Computed values

DFT-r2SCAN gives zinc interstitial migration in N3Ta4 in I4/mmm, #139 (NaCl-derived structure with ordered structural vacancies) a Bader charge on Zn in the most stable configuration of -1.09 e, a m_Zn, lowest-energy state of 0 μ_B, a relaxation volume Ω_rel of the lowest-energy state of 12.7 Å^3 and a minimum Zn-Ta distance in the ground state of 2.33 Å.

DFT-r2SCAN predicts that the zinc-titanium pair (Zn_{In}–Ti_{In}) in cubic indium oxide (charge 0, on the In site with 6 O at 2.18 Å and the In site with 6 O at 2.13 to 2.23 Å, atom: Zn with 5 O at 2.01 to 2.50 Å, part of the defect) has a Zn Bader charge q (ground state) of 1.34 e.